| Crystal | Space group | Theory | Result |
|---|---|---|---|
| orthorhombic ThH2Se | Pmmn, no. 59 | r2SCAN | average Bader volume per Th atom 19.7 Å^3; average Bader volume per H atom 6.4 Å^3; average Bader volume per Se atom 27.0 Å^3 |
| orthorhombic BaSr2As4 | Fdd2, no. 43 | r2SCAN+rVV10 shifted to the HSE06 gap | calculated absorption onset energy minus bandgap 0.20 eV; direct absorption onset at α = 10 μm⁻¹ 1.73 eV; absorption coefficient at 589 nm from direct transitions 31 per μm; limiting efficiency of a 0.5-micrometre-thick solar cell based on the direct absorption spectrum 26.9 % |
| ScPd2Al2 | C2/m | r2SCAN | formation energy from the elements -0.81 eV per atom |
| monoclinic Na2AcAlH8 | P2/m, no. 10 | r2SCAN | occupation n_6d per Ac atom 1.9; band center ε_6d − E_VBM of occupied Ac states -2.75 eV; occupation n_5f per Ac atom 0.5; band center ε_5f − E_VBM of occupied Ac states -1.99 eV; occupation n_3p per Al atom 2.0; band center ε_3p − E_VBM of occupied Al states -4.06 eV |